DFT results

compound  space group  case  theory  remark  result
Mn3MoGe4  R3  -  DFT (PBEsol)  -  density of states within about 0.2 eV of the Fermi level 0.702 states/eV per atom; spin polarisation near the Fermi level 7.90 %; largest spin moment on one atom 2.093 μB
Mn4CdS5  R-3m  (0001) biaxial strain, ε = +1.5%  PW91  -  density of states within about 0.2 eV of the Fermi level 0.449 states/eV per atom; spin polarisation near the Fermi level -9.27 %; largest spin moment on one atom 4.281 μB
Sr2TiVO6  P4/mmm  +0.75% shear strain between [100] and [001]  DFT (PBEsol)  -  density of states within about 0.2 eV of the Fermi level 0.257 states/eV per atom; spin polarisation near the Fermi level 34.98 %; largest spin moment on one atom 0.500 μB; energy relative to the unstrained cell 0.233 meV/atom; shear stress 0.866 GPa
W3Ta  Pm-3n  -  revPBE  doubtful  density of states within about 0.2 eV of the Fermi level 0.706 states/eV per atom